DFT results

HSE06-D3(BJ)//r²SCAN+rVV10 gives the reaction O-H* + HfI4 → O-HfI3* + HI at a full inhibitor layer of butylphosphonic acid (bound by BuPO3H2 + OH* → PC4H10O3* + H2O; 3.4 per nm²), less one molecule per cell, on amorphous SiO2 with 4.1 OH per nm² (1.45 nm² cell) (remark: not checked against measurements; one patch of a glass that a learned potential made; the slab has a lower form) a ΔEr for forming the adsorbed products from the non-interacting reactants of -1.08 eV.
optB88-vdW//rev-vdW-DF2 predicts that the reaction CN* → C* + N* on Rh(211) (remark: not checked against measurements) has an energy of reaction with all species adsorbed separately of 0.04 eV.
optB88-vdW//rev-vdW-DF2 gives the reaction Mo(CO)6* → Mo(CO)5* + CO* on Mo(321) (remark: this method puts whole depositions too far uphill) an energy of reaction with all species adsorbed separately of -0.99 eV.
r²SCAN+rVV10//rev-vdW-DF2 gives the elementary step *SiH2OC(CH3)(CHC(CH3)(O)) → *acac + *SiH2 over Si-terminated RhSi(011) (MnP-type cell with b < a < c) (acac: acetylacetonate) (remark: not checked against measurements) an energy of reaction with all species adsorbed separately of 0.83 eV.
HSE06-D3(BJ)//r²SCAN+rVV10 predicts that the etch step *Zn + *OH + HF(g) → *Zn-F + H2O(g) (HF turning OH into H2O) on hydroxylated wurtzite ZnO(0001), with 5.6 bridging OH per nm² (1.08 nm² cell) (remark: not checked against measurements; the polar slab has an unscreened field; the product is barely a minimum) has a ΔE_rxn (separated reactants → adsorbed products, before desorption) of -1.16 eV and an E_des(product) of 0.76 eV.
optB88-vdW//r²SCAN+rVV10 predicts that the reaction O-[C3H9Si]* + MoOCl4 → O-MoCl4(O[C3H9Si])* at a full inhibitor layer of (dimethylamino)trimethylsilane (bound by SiMe3(NMe2) + H* → SiC3H9* + C2H7N; 2.7 per nm²) on amorphous Al2O3 with 7.2 OH/nm² (1.11 nm² cell) (remark: not checked against measurements; one patch of a glass that a learned potential made; the slab has a lower form) has a ΔEr for forming the adsorbed products from the non-interacting reactants of -1.10 eV.
RPBE//rev-vdW-DF2 predicts that the reaction TaHI4* + H* → TaI4* + H2* on Al-terminated Al3Ta(110) (remark: this method puts whole depositions too far uphill) has an energy of reaction with all species adsorbed separately of -0.14 eV.
r²SCAN+rVV10//rev-vdW-DF2 predicts that the SiCl3N(CH3)2* → SiCl2N(CH3)2* + Cl* step on the Si-terminated IrSi(011) slab (axes b < a < c) (remark: not checked against measurements) has an energy of reaction with all species adsorbed separately of -2.12 eV.
optB88-vdW//rev-vdW-DF2 gives the H-transfer step from adsorbed CH2C(CH2)CH2O to the Ru(10-15) surface, CH2C(CH2)CH2O* → CH2C(CH)CH2O* + H* (remark: not checked against measurements) an energy of reaction with all species adsorbed separately of 0.06 eV.
r²SCAN+rVV10 gives the reaction Al-O + H2O → Al-OH + H-O of one molecule with one Al-O bond in Al3O3N in the amorphous state (at one 1.85 Å bond picked for a low transition state, with the attacked Al bonded to 4 O and 1 N, and the leaving O to 3 Al at angles of 132° and 139° to the bond) (remark: this method missed its lab check on reaction energies; a learned potential made the glass; other bonds change too; the search is unsure in glasses with a metal) an energy of reaction from the separated gas molecule and glass, negative when energetically favored of -0.59 eV.
r²SCAN+rVV10//rev-vdW-DF2 gives the bimolecular surface reaction of WCl5 and SiH3 adsorbates to WCl4 and SiH3Cl adsorbates on the (110) face of tungsten (remark: this method puts whole depositions too far uphill) an energy of reaction with all species adsorbed separately of -0.10 eV.
optB88-vdW//r²SCAN+rVV10 gives the reaction BuPO3H2 → O2P(OH)Bu* + H* (by O-H scission; BuPO3H2 = butylphosphonic acid) on clean platinum (111) surface (1.07 nm² cell) (remark: not checked against measurements; its electronic state is in doubt) a ΔEr for forming the adsorbed products from the non-interacting reactants of -1.20 eV.
RPBE//rev-vdW-DF2 predicts that the step in which adsorbed CH2NCH2 and adsorbed O react to give adsorbed CH2NCH and adsorbed OH on Cu(111) (remark: not checked against measurements) has an energy of reaction with all species adsorbed separately of -0.04 eV.
RPBE//r²SCAN+rVV10 predicts that the etch step SF6(g) → 3 F (each on 1 Ti) + SF3 (on 1 Si) (SF6 breaking its S-F bond) on bare C54-TiSi2(001) (1.57 nm² cell) (remark: not checked against measurements; the surface is metastable, as it has a lower form) has a reaction energy referenced to the separated reactants of -6.13 eV.
rev-vdW-DF2//r²SCAN+rVV10 gives the reaction SiMe3(OMe) → C4H11OSi* + H* (by C-H scission, with the H going to the surface's N; SiMe3(OMe) = methoxytrimethylsilane) on bare TiN(100) (1.16 nm² cell) (remark: not checked against measurements) a ΔEr for forming the adsorbed products from the non-interacting reactants of -0.01 eV.
r²SCAN+rVV10 predicts that the reaction O-H* + O-MoO2Cl* → (O)2MoO2* + HCl (later ligand exchange; following O-H* + MoO2Cl2 → O-MoO2Cl* + HCl; the grafted Mo is bonded to one O of the surface) on 2×1-reconstructed Si(100) with OH and H sharing each dimer and no alternation of the OH side along the row (1.18 nm² cell) (remark: not checked against measurements) has an energy of reaction to the separated products of 0.77 eV, a reaction energy, final state = products on the surface before desorption of 0.51 eV and an energy required to desorb the gaseous product of 0.26 eV.
HSE06-D3(BJ)//r²SCAN+rVV10 with a ωB97M-V cluster correction predicts that the etch step (*Si)SiH3 + *Ge-H → *Si + *Ge + SiH4(g) (SiH4 leaving, with a neighbour's H; once the site has reacted with 2 H2) on Si0.5Ge0.5(100)-(2×1):H (one H per dimer atom) (at the Si that starts bonded to H at 1.48, H at 1.48, H at 1.49 and Si at 2.35 Å, whose 2.35 Å bond breaks, 1.22 nm² cell) (remark: r2SCAN+rVV10 missed its lab check on desorption; may include the relief of strain in an etched pit; one random arrangement of the alloy) has a ΔEr (final state: separated products) of 1.77 eV and an E_des of the gaseous product of 0.32 eV.
r²SCAN+rVV10 predicts that the reaction H* + H* → H2(g) (recombinative desorption) at two bonded surface atoms (Ga-H and P-H) on otherwise clean In0.5Ga0.5P(110) surface (1.36 nm² cell) (remark: not checked against measurements; one random arrangement of the alloy) has an energy of reaction to the separated products of 0.39 eV, a reaction energy, final state = products on the surface before desorption of 0.31 eV and an energy required to desorb the gaseous product of 0.08 eV.
r²SCAN+rVV10//rev-vdW-DF2 gives the reaction Al(CH3CH(CH2)CH3)2(Me-amd)* → Al(CH3CH(CH2)CH3)2* + Me-amd* on Al-terminated RuAl(100) (Me-amd: N,N'-dimethylacetamidinate) (remark: this method puts whole depositions too far uphill) an energy of reaction with all species adsorbed separately of -0.05 eV.
optB88-vdW//rev-vdW-DF2 gives dissociation of adsorbed SiH3OC(CH3)(CHC(CH3)(O)) into adsorbed SiH2OC(CH3)(CHC(CH3)(O)) and an adsorbed H atom on the Co/Si-terminated (110) surface of CoSi2 (remark: not checked against measurements; a lower, chelated state may have been missed) an energy of reaction with all species adsorbed separately of -0.71 eV.
optB88-vdW//rev-vdW-DF2 gives the reaction SiClF2* → SiClF* + F* on Ni-terminated δ-Ni2Si(100) (axes b < a < c) (remark: not checked against measurements) an energy of reaction with all species adsorbed separately of 0.81 eV.
r²SCAN+rVV10 predicts that the reaction butanal → butanal* (bound by its C and its O) on amorphous HfO2 with 6.7 OH per nm² (1.19 nm² cell) (remark: not checked against measurements; one patch of a glass that a learned potential made) has a ΔEr for forming the adsorbed products from the non-interacting reactants of -0.92 eV.
rev-vdW-DF2 on r²SCAN+rVV10 geometries gives the reaction Si-O + HCl → Si-Cl + H-O of one molecule with one Si-O bond in amorphous silicon oxycarbide with 9% C and no H (modelled as Si42C10O64) (at one 1.68 Å bond picked for a low product, with the attacked Si bonded to 3 O and 1 C, and the leaving O to 2 Si at an angle of 125° to the bond) (remark: the same calculation in r2SCAN+rVV10 missed its lab check on reaction energies; the glass is a bond-switching model) an energy of reaction from the separated gas molecule and glass, negative when energetically favored of -0.71 eV.
r²SCAN+rVV10 gives the reaction Si-H + HF → Si-F + H2 of one molecule with one Si-H bond in Si36N22C28H54 model of a-SiCN:H at 39 at% H (at one 1.49 Å bond picked as typical, with the attacked Si bonded to 1 H and 3 C, and the leaving H to 1 Si) (remark: this method missed its lab check on reaction energies; the glass is a bond-switching model) a ΔE_rxn (vs. free molecule + empty glass, by-product removed to the gas phase, negative = favourable) of -1.51 eV.